{"formula": "(110) surface of rutile (P42/mnm) GeO2", "case": "water chemical potential of -1.0 eV referenced to the isolated H2O molecule at 0 K, most stable termination found", "xc": "r²SCAN+rVV10", "remark": "this method missed its lab check", "surface energy [J/m²]": 0.85}